According to GGA-PBE, Ag2CoSn (space group Pm) has a mean distance from the Co site to its first shell of neighbours of 2.825 Å.